DFT results

Q: What does GGA-PBEsol give for the (010) face of Pt-Ni-Al compound Pt$_{3}$Ni$_{2}$Al (Cmmm) (17.4 Å thick)?
A: The nearest-neighbor distance averaged over all atoms is 2.579 Å, the film thickness measured between the outermost atomic centers is 15.42 Å and the shortest interatomic contact is 2.553 Å.

Task: estimate the r²SCAN result for the (100) CuHg$_{2}$BS$_{4}$ surface (I$\bar{4}$) (10.9 Å thick).
Answer: nearest-neighbor distance averaged over all atoms 2.098 Å, film thickness measured between the outermost atomic centers 11.36 Å and shortest interatomic contact 1.839 Å